With DFT (r2SCAN), we obtain for a crystalline Ta3TiN4 gate on amorphous HfO2, with 4.5 interfacial O atoms per nm² (remark: a learned potential made the glass) a work function of the parted electrode of 6.061 eV.